Calculated properties

DFT (PBEsol) predicts that the (100) surface of Hf2PtSi2 (P4/mbm) (6.3 Å film) has a surface energy of 2.1 J m-2.
r2SCAN+rVV10 gives Ni substituting for Pt (10-fold site) in MoPt2Si3 (Pmc21) (1 in 8) an energy of substitution of 0.6 eV.
HSE06 hybrid DFT predicts that a (100)-oriented KAg$_{2}$SbSe$_{4}$ surface (I-42m, No. 121) (film thickness 14.0 Å) (remark: doubtful: the cells may differ in a second way, such as a distortion that only some of them made, so their differences needn't come from the stated change) has a calculated E$_{g}$ (direct) of 1.474 eV.
OFR2 gives In$_{2}$Bi$_{2}$Te$_{5}$ (P-3m1, No. 164) (remark: doubtful) a mean density of states in a window of roughly ±0.4 eV centred on E$_{F}$ of 0.361 states/eV per atom.